Calculated properties

Formula; Symmetry; Case; Method; Remark; Result; lab value
Th3Ba2Na3F18; #229; neutral thorium-site vacancy, Th-rich limit; r2SCAN meta-GGA; -; defect formation enthalpy ΔHf 2.98 eV; -
Pb2Pd4IrTa; #139; (001) surface plane; r2SCAN meta-GGA; -; surface formation energy 0.22 J/m2; -
V7SrBa16I48; #2; (100) surface plane; r²SCAN+U+rVV10; -; surface formation energy 0.29 J/m2; -
Mg2Dy15I16Cl31; #1; (001) surface plane; r²SCAN+rVV10; -; surface formation energy 0.09 J/m2; -
TaGa2SbO8; #44; -; HSE06 hybrid DFT; -; "calculated direct gap Eg^dir 4.17 eV; bandgap calculated with spin–orbit coupling (SOC) 4.18 eV"; -
KCsO; #198; -; r²SCAN+rVV10; -; "crystallographic density Dx 3.99 g/cm^3; energy relative to competing phases 44 meV per atom; cohesion energy 2.68 eV/atom"; -
MgHgIn4Se8; R3m; -; HSE06 hybrid DFT; -; calculated bandgap energy 0.55 eV; -
Ta3YN6; #11; (10-1) surface plane; r2SCAN meta-GGA; may be polar; surface formation energy 1.33 J/m2; -
Y3Ba4F17; #148; (11-20) surface plane; r2SCAN meta-GGA; -; surface formation energy 0.61 J/m2; -
CoZnSe2; #122; (100) surface plane, slab: large; the study of adsorption in HSE06 (starting from r²SCAN+rVV10's structures); -; CO adsorption energy (HSE06) -0.16 eV; -
SnTiBO3N; #143; -; r2SCAN meta-GGA; -; "shear modulus 28 GPa; modulus of elasticity 70 GPa"; -
Nb3Zr5N8; #229; -; DFT (PBEsol); -; heat of formation -1.65 eV/atom; -
Ta29AsN50; #8; -; r2SCAN meta-GGA; -; "crystallographic density Dx 9.79 g/cm^3; energy relative to competing phases 56 meV per atom; cohesion energy 7.09 eV/atom"; -
Pd4SrB; #191; (10-10) surface plane; r2SCAN meta-GGA; -; surface formation energy 1.35 J/m2; -
gamma-Ni31Si12; -; -; r2SCAN meta-GGA; -; heat of formation -0.47 eV/atom; formation enthalpy = -1850 kJ/mol
Cu5BaSi3; #63; (041) surface plane; r2SCAN meta-GGA; -; surface formation energy 1.12 J/m2; -
Cs2Rb2B2F8Te; #166; -; r2SCAN meta-GGA; -; volume 27.8 Å³ per atom; -
Re7CN2; #164; -; r2SCAN meta-GGA; -; total magnetic moment per atom 0.00 Bohr magnetons per atom; -
Tc3WC2; #194; -; r2SCAN meta-GGA; -; "shear modulus 199 GPa; modulus of elasticity 503 GPa"; -
AlBe2Ir3; #164; -; r2SCAN meta-GGA; -; bulk modulus K 259 GPa; -
Ba2PdH4; P1; (01-1) surface; r²SCAN+rVV10; may be polar; surface formation energy 0.68 J/m2; -
ZnBa2O2Te; #123; -; HSEsol; -; "calculated direct gap Eg^dir 0.82 eV; bandgap calculated with spin–orbit coupling (SOC) 0.52 eV; crystallographic density Dx 6.48 g/cm^3; energy relative to competing phases 72 meV per atom"; -
CsB2C4N; Amm2; (100) surface; r²SCAN+rVV10; may be polar; surface formation energy 0.63 J/m2; -
Al2BiAcO6; #146; -; HSE06 hybrid DFT; -; calculated bandgap energy 4.72 eV; -
Ta2CS2 (tantalum carbosulfide); #156; -; r²SCAN+rVV10; -; "shear modulus 58 GPa; modulus of elasticity 140 GPa"; -
Cd2PCl; #122; (110) surface plane; r2SCAN meta-GGA; -; surface formation energy 0.35 J/m2; -
Ca2CO4; #62; -; r2SCAN meta-GGA; -; "shear modulus 57 GPa; modulus of elasticity 148 GPa"; -
CuZr8N8S5; R3m; -; r2SCAN meta-GGA; -; heat of formation -1.79 eV/atom; -
Zn3Co; #194; -; r²SCAN+rVV10; -; "crystallographic density Dx 8.39 g/cm^3; energy relative to competing phases 56 meV per atom; cohesion energy 2.52 eV/atom; DOS at the Fermi level 0.41 per eV per atom"; -
AlCr2B2 MAB phase; -; -; r2SCAN meta-GGA; -; "crystallographic density Dx 5.40 g/cm^3; energy relative to competing phases -12 meV per atom; cohesion energy 4.98 eV/atom; DOS at the Fermi level 0.56 per eV per atom"; -
cubic perovskite AgNiF3; Pm-3m; -; r²SCAN, with the LDA for the positron; -; bulk positron lifetime 137 ps; -
Mg6Ti9N16; Cmcm; -; r2SCAN meta-GGA; -; calculated bandgap energy 0.49 eV; -